We ran DFT (LDA) on Bi incorporated on the Te sublattice (Bi_Te) in RuSeTe (space group No. 14) (1 in 8) and found that its theoretical occupied-unoccupied gap is 0.000 eV.
We ran DFT-PBEsol on the (11-20) face of Ti4C2AsP (space group No. 187) (4.7 Å film) and found that its WF is 4.02 eV.
We ran SOGGA11 on a neutral Pt vacancy in ZrPtGa2 (space group Pnma) (32-atom cell) and found that its density of states within about 0.4 eV of the Fermi energy is 0.332 states/eV per atom.
We ran mBJ on As incorporated on the N sublattice (As_N) (site 2 of 2) in β-germanium(IV) nitride (1 in 24) (remark: doubtful) and found that its theoretical max. energy gap near EF is 1.549 eV.